{"compound": "amorphous In-Ga-Zn-O (In:Ga:Zn = 1:3:2)", "system": "12 O atoms (those within 4 Å of the defect) at interstitial H (charge -1; as H on metal; nearest metals Zn at 1.7 Å, Zn at 1.7 Å, Ga at 2.6 Å, Ga at 3.0 Å and Zn at 3.6 Å)", "method": "DFT (r2SCAN)", "remark": "not checked against measurements; a learned potential made the glass; usually not the lowest form at this charge; without the cell's charged background, about 0.2 eV higher per unit of positive charge", "average initial-state O 1s core-level binding energy shift relative to the same atoms in the defect-free structure [eV]": -0.07}